Crystal & Symmetry & Case & Method & Change in total cell magnetization due to one vacancy [Bohr magnetons] \\
\hline
Cr$_{2}$LiN$_{3}$ & P-3m1 & Vac$_\text{N}$ (q = 0) & r²SCAN & 0.73 \\